Calculated properties

- Ho4Zr3O12 [P-1]: DFT (r2SCAN) electron effective mass m* 1.80 m0
- ZnS2O6·6H2O [P-1, #2]: r2SCAN+rVV10 electron effective mass m* 0.94 m0
- C20H22Mo2N2O8 [P-1, #2]: r2SCAN+rVV10 electron effective mass m* 7.20 m0
- Rb2Hg3Cl8 [C2/m, #12]: r2SCAN+rVV10 electron effective mass m* 0.68 m0
- Cs2LiAsI6 [Fm-3m, #225]: r2SCAN+rVV10 electron effective mass m* 0.35 m0
- V2O3 [Pbca, #61]: r2SCAN+U electron effective mass m* 7.20 m0
- Sr6N3H2Br [P-3m1, #164]: DFT (r2SCAN) electron effective mass m* 0.96 m0
- SrPd(SO4)2 [R-3]: DFT (r2SCAN) electron effective mass m* 22.00 m0
- C8H14ClN3O4S [P21]: r2SCAN+rVV10 electron effective mass m* 47.00 m0
- K2Sn2Ge2O7 [P-3m1]: DFT (r2SCAN) electron effective mass m* 0.59 m0
- RbDy(SO4)2 [Pnna, #52]: DFT (r2SCAN) electron effective mass m* 3.00 m0
- C2H10MgN8O4 [P21/c]: r2SCAN+rVV10 electron effective mass m* 6.70 m0